First-principles data

Calculations on Sn2GePb5 (space group Pmm2) (biaxially strained by +2% in the (001) plane) with PBE yield a volume of 40.2 Å³ per atom.

Calculations on BaSnHf2O6 (space group P4/mmm) with PBEsol yield a volume of 14.1 Å³ per atom.

Calculations on Cs2PbSnBr6 (space group Fm-3m) (uniaxial [001] strain of +1.6%) with LDA yield a volume of 38.2 Å³ per atom.

With PBE, we obtain for PrCoSb (space group Amm2) a volume of 22.6 Å³ per atom.